Calculated properties

- Sc2Hf3C4P (R3m): GGA-PBE DOS within ~0.2 eV of EF 0.262 states/eV per atom
- GeGa₂Te₄ (I4̄m2, no. 119): LAK DOS within ~0.2 eV of EF 0.484 states/eV per atom
- Li₂FeTe₂ (P4̄m2, no. 115): rSCAN (remark: not the ground state) DOS within ~0.2 eV of EF 0.229 states/eV per atom, spin polarisation near the Fermi level -99.36 %, maximum site-projected spin moment 3.463 μ_B
- ordered Bi₂S₁.₅Te₁.₅ (Immm, no. 71), at 2 GPa: LDA DOS within ~0.2 eV of EF 0.628 states/eV per atom
- Ti3Ag (Pm-3n): r²SCAN (remark: doubtful: the average over energy may be far from the value at the Fermi level itself, and can even change the other way) DOS within ~0.2 eV of EF 1.106 states/eV per atom
- RuNi₃Si₄ (R3, no. 146): GGA-PBEsol DOS within ~0.2 eV of EF 0.331 states/eV per atom
- Ti2Cl3I3 (Amm2): optB88-vdW (remark: doubtful) DOS within ~0.2 eV of EF 0.545 states/eV per atom
- LiInO2 (P4/mmm), at 20 GPa: r²SCAN+D3(BJ) DOS within ~0.2 eV of EF 0.019 states/eV per atom
- γ-CuTi-type TiAg, -0.75% biaxial strain in the (001) plane: GGA-PBE DOS within ~0.2 eV of EF 0.513 states/eV per atom, strain-induced change in total energy 1.186 meV/atom, average in-plane normal stress (+ tensile, − compressive) -1.089 GPa
- HfSeTe (P6̄m2, no. 187), -1.5% biaxial strain in the (0001) plane: LDA DOS within ~0.2 eV of EF 0.389 states/eV per atom, strain-induced change in total energy 4.033 meV/atom, average in-plane normal stress (+ tensile, − compressive) -1.797 GPa
- B2 CoFe (Pm3̄m, no. 221), +3% uniaxial strain along [111], other dimensions held: r²SCAN DOS within ~0.2 eV of EF 0.358 states/eV per atom, Fermi-surface average of vF 6.247 10⁵ m/s, spin polarisation near the Fermi level -28.39 %, maximum site-projected spin moment 3.028 μ_B [experiment: unstrained Fe0.5Co0.5 (B2, Pm-3m): ordered moment = 3 μB (for Fe, ordered alloy, approximate value, polarised neutron diffraction)]
- YSe (Fm3̄m, no. 225), on the lattice of YS: GGA-PBE DOS within ~0.2 eV of EF 0.442 states/eV per atom, Fermi-surface average of vF 9.302 10⁵ m/s
- ordered LiMg₀.₅Cd₀.₅ (Fm3̄m, no. 225): PBE+SOC DOS within ~0.2 eV of EF 0.357 states/eV per atom, Fermi-surface average of vF 9.683 10⁵ m/s
- YZnIn (Imma, no. 74), +1.5% uniaxial strain along [010]: GGA-PBEsol DOS within ~0.2 eV of EF 0.807 states/eV per atom
- MnFePd₃Pt₃ (Amm2, no. 38): r²SCAN DOS within ~0.2 eV of EF 0.623 states/eV per atom, spin polarisation near the Fermi level -9.75 %, maximum site-projected spin moment 4.029 μ_B
- La₃Sn (Pm3̄m, no. 221): PW91 DOS within ~0.2 eV of EF 1.445 states/eV per atom, Fermi-surface average of vF 3.092 10⁵ m/s